{"formula": "GdPtSi", "case": "(110) film, about 7 Å thick, with Pd for the outermost Pt", "xc": "HSEsol", "electronic density of states near the Fermi level (within about 0.2 eV) [states/eV per atom]": 0.407, "spin polarization P close to the Fermi level [%]": 21.84, "maximum atom-resolved spin moment [Bohr magnetons]": 7.146}
{"formula": "GaPd2CaGe(100)", "sg": "#129", "case": "4.2 Å thin film", "xc": "DFT (r2SCAN)", "electronic density of states near the Fermi level (within about 0.2 eV) [states/eV per atom]": 0.516}
{"formula": "Al5Sc4Mg(110)", "sg": "#123", "case": "8.9 Å thin film", "xc": "HSE12s", "electronic density of states near the Fermi level (within about 0.2 eV) [states/eV per atom]": 0.554}
{"formula": "RhPt5Pd4", "sg": "P4/mmm", "case": "(110) surface, 7.8 Å film", "xc": "vdW-DF-C09", "electronic density of states near the Fermi level (within about 0.2 eV) [states/eV per atom]": 1.822}
{"formula": "Zn3NiPt(110)", "sg": "#15", "case": "8.2 Å thin film", "xc": "hybrid DFT (HSE06)", "electronic density of states near the Fermi level (within about 0.2 eV) [states/eV per atom]": 0.252}
{"formula": "CaLaCuGa", "sg": "F-43m", "case": "(110) surface, 7.7 Å film", "xc": "DFT (LDA)", "electronic density of states near the Fermi level (within about 0.2 eV) [states/eV per atom]": 0.673}
{"formula": "Co2Ti2Y(100)", "sg": "#139", "case": "16.4 Å thin film", "xc": "DFT (PBEsol)", "electronic density of states near the Fermi level (within about 0.2 eV) [states/eV per atom]": 1.015}
{"formula": "GaInIr2", "sg": "#123", "xc": "OFR2", "electronic density of states near the Fermi level (within about 0.2 eV) [states/eV per atom]": 0.311, "average vF [10⁵ m/s]": 7.766}
{"formula": "Ba4SrZn5", "sg": "P4/mmm", "xc": "DFT (LDA)", "electronic density of states near the Fermi level (within about 0.2 eV) [states/eV per atom]": 0.704}
{"formula": "Au2Mg5Ba(100)", "sg": "#71", "case": "10.8 Å thin film", "xc": "DFT (r2SCAN)", "electronic density of states near the Fermi level (within about 0.2 eV) [states/eV per atom]": 0.577}
{"formula": "Ag2V3(110)", "sg": "#139", "case": "6.4 Å thin film", "xc": "HISS", "electronic density of states near the Fermi level (within about 0.2 eV) [states/eV per atom]": 0.435}
{"formula": "AgCoLa2(010)", "sg": "#11", "case": "6.7 Å thin film", "xc": "DFT (PBEsol)", "electronic density of states near the Fermi level (within about 0.2 eV) [states/eV per atom]": 0.722}
{"formula": "RuPt4Pd3", "sg": "I4/mmm", "xc": "hybrid DFT (HSE06)", "electronic density of states near the Fermi level (within about 0.2 eV) [states/eV per atom]": 1.048}
{"formula": "Cu2Rh(0001)", "sg": "#164", "case": "18.8 Å thin film", "xc": "SCAN", "electronic density of states near the Fermi level (within about 0.2 eV) [states/eV per atom]": 0.853}
{"formula": "Ca2FeN2", "sg": "C2/m", "xc": "DFT (PBEsol)", "remark": "not the ground state", "electronic density of states near the Fermi level (within about 0.2 eV) [states/eV per atom]": 0.229, "spin polarization P close to the Fermi level [%]": 5.65, "maximum atom-resolved spin moment [Bohr magnetons]": 1.448}
{"formula": "Al2Pt8Rh(001)", "sg": "#12", "case": "11.8 Å thin film", "xc": "DFT (r2SCAN)", "electronic density of states near the Fermi level (within about 0.2 eV) [states/eV per atom]": 0.789}
{"formula": "CuRuMo2(110)", "sg": "#99", "case": "4.5 Å thin film", "xc": "hybrid DFT (HSE06)", "remark": "doubtful", "electronic density of states near the Fermi level (within about 0.2 eV) [states/eV per atom]": 0.589}
{"formula": "Mn2GeO4", "case": "(010) film, about 14 Å thick, with Mg for the outermost Mn", "xc": "DFT (PBEsol)", "electronic density of states near the Fermi level (within about 0.2 eV) [states/eV per atom]": 0.074, "spin polarization P close to the Fermi level [%]": 52.80, "maximum atom-resolved spin moment [Bohr magnetons]": 4.178}
{"formula": "InZn2Hf3", "case": "(101) thin film, thickness ≈ 12 Å, indexed as {301} in the underlying tetragonal cell, Cu substituted for the outermost Zn", "xc": "DFT (PBEsol)", "electronic density of states near the Fermi level (within about 0.2 eV) [states/eV per atom]": 1.004}
{"formula": "Co2NbSc", "sg": "#123", "xc": "DFT (PBEsol)", "electronic density of states near the Fermi level (within about 0.2 eV) [states/eV per atom]": 1.104, "average vF [10⁵ m/s]": 2.375, "spin polarization P close to the Fermi level [%]": 7.83, "Voigt–Reuss–Hill shear modulus [GPa]": 39.48, "Hill-averaged Young's modulus [GPa]": 107.8, "elastic tensor component C11 [GPa]": 158.9}
{"formula": "Fe3Co2Ni7", "sg": "C2", "case": "(001) surface, 6.0 Å film", "xc": "DFT (r2SCAN)", "electronic density of states near the Fermi level (within about 0.2 eV) [states/eV per atom]": 0.843, "maximum atom-resolved spin moment [Bohr magnetons]": 3.146}
{"formula": "CuTiZr2(110)", "sg": "#123", "case": "10.8 Å thin film", "xc": "DFT (PBEsol)", "remark": "doubtful", "electronic density of states near the Fermi level (within about 0.2 eV) [states/eV per atom]": 1.308}
{"formula": "AlTi5Sb2(101)", "sg": "#140", "case": "4.6 Å thin film", "xc": "BEEF-vdW", "electronic density of states near the Fermi level (within about 0.2 eV) [states/eV per atom]": 1.502}
{"formula": "Zn3ZrSc", "case": "(010) thin film, around 13 Å in thickness, indices relative to the ordered structure's axes, outermost Sc exchanged for Lu", "xc": "WC", "electronic density of states near the Fermi level (within about 0.2 eV) [states/eV per atom]": 0.724}